When the (101̄0) surface of WPt₅ in R32, rhombohedral (4.2 Å thin film) is calculated with DFT-LDA, the WF is 5.20 eV.
We ran N12 on Si on the Ge site in HfGe in Fm3̄m, cubic (1 out of 16) and found that its DOS near EF (about ±0.4 eV) is 0.275 states/eV per atom.
We ran DD-RSH-CAM on Co on the Al site in AlN in F4̄3m, cubic (3.7% Co-doped) (remark: doubtful) and found that its calculated widest band gap in the vicinity of the Fermi level is 4.064 eV. As measured, undoped AlN (zinc blende, F-43m) has a band gap of 5.34 eV (indirect).
When Ge substituting for Al (site 1 of 7) in MoAl4 in Cm (1 in 24) is calculated with r2SCAN+SOC, the DOS near EF (about ±0.4 eV) is 0.278 states/eV per atom.
We ran r2SCAN+SOC on Bi on the Ge site in Sc₄Ru₇Ge₆ in Im3̄m, cubic (1 out of 12) and found that its DOS near EF (about ±0.4 eV) is 0.703 states/eV per atom.
We ran r2SCAN meta-GGA on the (110) surface of Hf₃Au₅ in P4/mmm, tetragonal (4.9 Å thin film) and found that its average nearest-neighbour interatomic distance is 2.777 Å, its film thickness (nucleus to nucleus) is 2.714 Å and its closest atom–atom distance is 2.739 Å.
When a film with its surfaces parallel to the (112̄0) planes of Sc₂InS (approximately 9 Å thick, indexed in the unit cell of the ordered structure) is calculated with DFT-LDA, the WF is 2.85 eV.
When the (100) surface of TiV2N in P4/nmm (9.0 Å film) is calculated with r2SCAN meta-GGA, the surface energy γ is 2.86 J/m^2.
When H on the O site in rhombohedral perovskite LaNiO₃ (1 out of 24) is calculated with r2SCAN meta-GGA, the DOS near EF (about ±0.4 eV) is 0.108 states/eV per atom, the DOS spin polarization near EF is 66.19 % and the largest atomic spin magnetic moment is 1.225 μB.
When the neutral Pt vacancy (site 6 of 7) in Pt₁₁In₅ in P2/m, monoclinic (Pt-rich limit, 32-atom supercell) is calculated with HSE06 hybrid DFT (remark: doubtful: it includes the strain energy of another functional's geometry), the E_form is 1.30 eV.
We ran BLYP+U+SOC on EuZn₂Si₂ in Fmmm, orthorhombic and found that its DOS near EF (about ±0.4 eV) is 0.249 states/eV per atom, its largest atomic spin magnetic moment is 6.689 μB and its highest atom-resolved orbital moment mL in absolute value is 0.039 μB.
When the (001) surface of RuZnO4 in P2/c (7.5 Å film) is calculated with DFT (PBEsol), the E_vac − E_VBM is 6.23 eV.